When Al vacancy in CuAl [C2/m] (cell with β = 125°) is calculated with r2SCAN (remark: this method missed its lab check on diffusion in compounds; its lowest form is Cu vacancy plus Cu on Al's site), the migration barrier along the a axis is 1.13 eV, the activation energy for diffusion along a (formation + migration), stoichiometric crystal at 300 °C is 1.98 eV, the diffusion barrier along [100] with the lowest metastable state along the pathway as the energy zero is 0.98 eV, the activation energy for migration along [010] is 0.90 eV, the Q$_{b}$ (formation plus migration), stoichiometric composition at 300 °C is 1.75 eV and the b-direction migration barrier E$_{m}$ (reference: lowest metastable intermediate on the path) is 0.75 eV.